First-principles data

We ran r2SCAN + Boltzmann transport with a constant relaxation time on hexagonal YRh3B2 [P6/mmm] (r2SCAN-optimized geometry) (remark: this method missed its lab check on Hall coefficients for a constant mean free path; a component's sign depends on the scattering that is assumed; so anisotropic that a polycrystal's value can lie far from the mean) and found that its ordinary Hall effect (OHE) coefficient in a weak a-axis magnetic field at 295 K (negative for electrons) is 1.52 ×10⁻¹⁰ m³/C, its ordinary weak-field Hall coefficient at 295 K with the field along the c axis (negative for electron-like carriers) is -1.91 ×10⁻¹⁰ m³/C and its directionally averaged low-field Hall coefficient R_0 at T = 295 K is 0.376 ×10⁻¹⁰ m³/C.

When orthorhombic Re2P [Pnma] (structure optimized with r2SCAN, axes chosen so that c > a > b) is calculated with HSE06 + Boltzmann transport with a constant relaxation time (remark: the same calculation in r2SCAN missed its lab check on Hall coefficients for a constant mean free path), the ordinary Hall effect (OHE) coefficient in a weak a-axis magnetic field at 295 K (negative for electrons) is -2.51 ×10⁻¹⁰ m³/C, the 295 K ordinary Hall coeff. (low field, B along b, − for electrons, + for holes) is -2.74 ×10⁻¹⁰ m³/C, the ordinary weak-field Hall coefficient at 295 K with the field along the c axis (negative for electron-like carriers) is 0.683 ×10⁻¹⁰ m³/C and the directionally averaged low-field Hall coefficient R_0 at T = 295 K is -1.52 ×10⁻¹⁰ m³/C.

When tetragonal TiPt8 [I4/mmm] (r2SCAN-optimized geometry) is calculated with PBEsol + Boltzmann transport with a constant relaxation time (remark: the same calculation in r2SCAN missed its lab check on Hall coefficients for a constant mean free path; the mean Hall coefficient's sign depends on the scattering that is assumed), the ordinary Hall effect (OHE) coefficient in a weak a-axis magnetic field at 295 K (negative for electrons) is -0.981 ×10⁻¹⁰ m³/C, the ordinary weak-field Hall coefficient at 295 K with the field along the c axis (negative for electron-like carriers) is -0.992 ×10⁻¹⁰ m³/C and the directionally averaged low-field Hall coefficient R_0 at T = 295 K is -0.985 ×10⁻¹⁰ m³/C.

We ran LAK + Boltzmann transport with a constant relaxation time on hexagonal LaIr3B2 [P6/mmm] (r2SCAN-optimized geometry) (remark: the same calculation in r2SCAN missed its lab check on Hall coefficients for a constant mean free path; so anisotropic that a polycrystal's value can lie far from the mean) and found that its ordinary Hall effect (OHE) coefficient in a weak a-axis magnetic field at 295 K (negative for electrons) is 5.41 ×10⁻¹⁰ m³/C, its ordinary weak-field Hall coefficient at 295 K with the field along the c axis (negative for electron-like carriers) is 3.85 ×10⁻¹⁰ m³/C and its directionally averaged low-field Hall coefficient R_0 at T = 295 K is 4.89 ×10⁻¹⁰ m³/C.